When Zn4GeAs4 [P1] is calculated with DFT-HSE06, the calculated direct gap E_g^dir is 0.41 eV.
When Sb2O9S2 [C2/c] is calculated with DFT-HSE06, the calculated direct gap E_g^dir is 4.62 eV and the calculated E_gap with SO coupling is 4.53 eV.